Ag8 Y3, (001)-oriented film, slab thickness ca. 11 Å, Miller indices {210} in the underlying cubic lattice, Cu substitution at the outermost Ag positions; DFT (r2SCAN); density of states within about 0.2 eV of the Fermi level 0.555 states/eV per atom
Ca1 Cu4 Ni2(101) surface (I4/mmm), 11.3 Å slab; HSE12; density of states within about 0.2 eV of the Fermi level 0.231 states/eV per atom
Sc2GaSn3, (001) film, about 8 Å thick (on the ordered crystal's own axes), with Zn for the outermost Sn; MVS (remark: doubtful); density of states within about 0.2 eV of the Fermi level 0.849 states/eV per atom
Ce2Pd2Pb (P4/mbm); HSEsol; density of states within about 0.2 eV of the Fermi level 1.001 states/eV per atom